First-principles data

At the LAK on r2SCAN geometries level, a Ga atom (bonded to 4 O; 2.69 Å from the defect) at interstitial H (charge -1; as a hydroxyl; nearest metals Ga at 2.4 Å, In at 2.7 Å, Ga at 2.7 Å, In at 2.9 Å and Ga at 3.2 Å) in amorphous InGaZnO<sub>4</sub> cooled from the melt at 3 K/ps (remark: such values missed their lab check; a learned potential made the glass; it may ionize in a larger cell; metals trap two of the electrons, and in HSE06 such forms are almost never as stable as charge +1) shows a quadrupole coupling C_Q of ⁷¹Ga of 11.8 MHz.